{"formula": "ordered Ge0.25Si0.75", "sg": "Cc", "case": "uniaxial strain ∥ [100]: +3%", "xc": "r²SCAN", "longest distance from Si to its first shell of neighbours [Å]": 2.464, "mean transverse strain [%]": -0.527}
{"formula": "ordered Si0.5Sn0.5", "sg": "Imm2", "case": "uniaxial strain ∥ [001]: -1.5%", "xc": "r²SCAN", "longest distance from Si to its first shell of neighbours [Å]": 2.619, "mean transverse strain [%]": 0.401}